Computed values

r²SCAN predicts that HfLu2SrO6 (P21) (NSP calculation) has a ΔE_f of -3.68 eV/atom.

r²SCAN predicts that caesium hexafluoroosmate(V) (F-43m) has an average volume per atom of 23.9 Å³ per atom.

r2SCAN+U predicts that Pd3NiK4F12 (Im-3m) has a calculated E_g of 1.58 eV.

r2SCAN+rVV10 gives Cs4FeS5 (Cmmm) a density of 3.31 g cm⁻³, an E_compound − E_competing phases of 66 meV/atom and a crystal binding energy relative to isolated atoms of 3.42 eV/atom.

r2SCAN+rVV10 gives CoKCl3 (C2/c) a total magnetic moment per atom of 0.00 μB per atom.

r²SCAN gives ZnMnSi2As4 (Pmc21) a ΔE_f of -0.23 eV/atom.

r²SCAN predicts that Ni2Co15Lu2 (R-3m) has a total magnetic moment per atom of 1.39 μB per atom.

r²SCAN predicts that V2FePd3 (Cmmm) has an average volume per atom of 14.2 Å³ per atom.